Computed values

According to optB88-vdW//r2SCAN+rVV10, tetrakis(tert-butoxo)hafnium adsorbed on bare tungsten(110) (simulation cell cross-section 1.48 nm²) (remark: not checked against measurements) has a molecular ΔE_ads (negative for binding) of -2.88 eV. According to PBEsol, boron at a Σ5 (001) twist boundary in body-centered cubic molybdenum (number of solute atoms per unit GB area = 1.01 nm⁻²) (remark: the same calculation in r2SCAN missed its lab check) has a min. E_seg, E(most stable segregation site) − E(most stable site in bulk Mo) of -3.36 eV.